Within r2SCAN, In₆AuCa in P4/mmm is found to have a gold 5d occupation number per atom of 9.5, an occupied Au 5d band center relative to the Fermi level of -5.47 eV, an indium 5s occupation number per atom of 1.1, an occupied In 5s band center relative to the Fermi level of -5.90 eV, an indium 5p occupation number per atom of 2.2 and an occupied In 5p band center relative to the Fermi level of -3.37 eV. Within r²SCAN+rVV10, TiCoTe₂ in Cmce is found to have a cobalt 3d occupation number per atom of 7.9, an occupied Co 3d band center relative to the Fermi level of -2.26 eV, a titanium 3d occupation number per atom of 3.0, an occupied Ti 3d band center relative to the Fermi level of -2.17 eV, a tellurium 5s occupation number per atom of 1.8 and an occupied Te 5s band center relative to the Fermi level of -11.80 eV. Ba2Mn3(SeO3)6 in P21/c was studied in r²SCAN+U, where its oxygen 2p occupation number per atom equals 4.9 and its O 2p-band center vs. VBM (occupied states) equals -3.56 eV. Within r²SCAN+U, PrCrO4 in I41/amd is found to have a praseodymium 5d occupation number per atom of 1.1, a Pr 5d-band center vs. VBM (occupied states) of -4.62 eV, a chromium 3d occupation number per atom of 3.9, a Cr 3d-band center vs. VBM (occupied states) of -5.06 eV, an oxygen 2p occupation number per atom of 4.8 and an O 2p-band center vs. VBM (occupied states) of -4.04 eV. Within r²SCAN+rVV10, Mo₃WTe₂Se₆ in P-6m2 is found to have a tungsten 5d occupation number per atom of 5.0, a W 5d-band center vs. VBM (occupied states) of -3.37 eV, a molybdenum 4d occupation number per atom of 5.3, a Mo 4d-band center vs. VBM (occupied states) of -2.97 eV, a tellurium 5s occupation number per atom of 1.8 and a Te 5s-band center vs. VBM (occupied states) of -11.37 eV. CdRh₂Th in P4/mmm was studied in r2SCAN, where its cadmium 4d occupation number per atom equals 9.9 and its occupied Cd 4d band center relative to the Fermi level equals -9.74 eV. Within r²SCAN+rVV10, ZrRb₂Te₃ in P2₁/c is found to have a rubidium 4p occupation number per atom of 6.0, a Rb 4p-band center vs. VBM (occupied states) of -11.32 eV, a zirconium 4d occupation number per atom of 2.8, a tellurium 5s occupation number per atom of 1.8, a Te 5s-band center vs. VBM (occupied states) of -10.09 eV and a tellurium 5p occupation number per atom of 4.8. CsAm(SO4)2 in P-3 was studied in r2SCAN, where its sulfur 3p occupation number per atom equals 1.2, its S 3p-band center vs. VBM (occupied states) equals -7.61 eV, its oxygen 2p occupation number per atom equals 4.8 and its O 2p-band center vs. VBM (occupied states) equals -4.28 eV. Within r2SCAN, TiPN3 in P-1 is found to have a titanium 3d occupation number per atom of 2.2, a Ti 3d-band center vs. VBM (occupied states) of -3.65 eV, a phosphorus 3p occupation number per atom of 1.3, a P 3p-band center vs. VBM (occupied states) of -6.50 eV, a nitrogen 2p occupation number per atom of 4.3 and a N 2p-band center vs. VBM (occupied states) of -3.70 eV. Within r2SCAN, AgSeS in P2/m is found to have a silver 4d occupation number per atom of 9.7, an occupied Ag 4d band center relative to the Fermi level of -4.19 eV, a selenium 4p occupation number per atom of 4.3, an occupied Se 4p band center relative to the Fermi level of -3.65 eV, a sulfur 3p occupation number per atom of 4.4 and an occupied S 3p band center relative to the Fermi level of -3.80 eV. Within r2SCAN, Y3GaC3 in Pmma is found to have an yttrium 4d occupation number per atom of 1.9, an occupied Y 4d band center relative to the Fermi level of -2.93 eV, a gallium 4s occupation number per atom of 1.1, an occupied Ga 4s band center relative to the Fermi level of -6.24 eV, a gallium 4p occupation number per atom of 2.2 and an occupied Ga 4p band center relative to the Fermi level of -2.37 eV. WVN in P4/nmm was studied in r2SCAN, where its vanadium 3d occupation number per atom equals 3.6, its occupied V 3d band center relative to the Fermi level equals -2.82 eV, its tungsten 5d occupation number per atom equals 4.8, its occupied W 5d band center relative to the Fermi level equals -2.69 eV, its nitrogen 2p occupation number per atom equals 4.1 and its occupied N 2p band center relative to the Fermi level equals -5.71 eV. Within r²SCAN+U, MoInZnF₆ in P312 is found to have a molybdenum 4d occupation number per atom of 3.8, a Mo 4d-band center vs. VBM (occupied states) of -2.78 eV, a fluorine 2p occupation number per atom of 5.7 and a F 2p-band center vs. VBM (occupied states) of -4.80 eV. Within r2SCAN, CaMg3Zn3 in P63/m is found to have a zinc 3d occupation number per atom of 10 and an occupied Zn 3d band center relative to the Fermi level of -7.48 eV. Within r2SCAN, Sr2Ga2Ge3 in Cmcm is found to have a gallium 4s occupation number per atom of 1.3, an occupied Ga 4s band center relative to the Fermi level of -5.90 eV, a gallium 4p occupation number per atom of 2.0, an occupied Ga 4p band center relative to the Fermi level of -3.89 eV, a germanium 4s occupation number per atom of 1.5 and an occupied Ge 4s band center relative to the Fermi level of -8.51 eV. Within r2SCAN, Ra2MgMoO6 in Fm-3m is found to have a molybdenum 4d occupation number per atom of 3.4, a Mo 4d-band center vs. VBM (occupied states) of -3.71 eV, an oxygen 2p occupation number per atom of 5.1 and an O 2p-band center vs. VBM (occupied states) of -1.76 eV.